Simulation summary

At the r²SCAN level, Cs2Cd2PBi (No. 99) shows a cell volume per atom of 34.3 Å3/atom. According to PET-OMAD-S (machine-learned potential), Rb2InGaAs2H2 (No. 156) (2 + 2 superlattice) has a cell volume per atom of 24.2 Å3/atom. At the HSE06 level, SrCaVO3 (P2/m) (1 + 1 superlattice) (remark: not the ground state) shows a cell volume per atom of 13.3 Å3/atom. At the HSE06 level, Li3AgH4Se2S2 (No. 3) (2 + 2 superlattice) shows a cell volume per atom of 17.7 Å3/atom. At the PBEsol level, YGaCO (P63mc) shows a cell volume per atom of 13.5 Å3/atom. According to PET-OMat-S (machine-learned potential), Hf3Ti3Au2 (No. 51) (2 + 2 superlattice) has a cell volume per atom of 19.1 Å3/atom. At the PET-OMat-S (machine-learned potential) level, Ti2Ni3CuGa2 (No. 156) shows a cell volume per atom of 13.6 Å3/atom. According to CHGNet 0.3.0 (machine-learned potential), AlInGa2As4 (No. 7) (2 + 2 superlattice) has a cell volume per atom of 25.1 Å3/atom.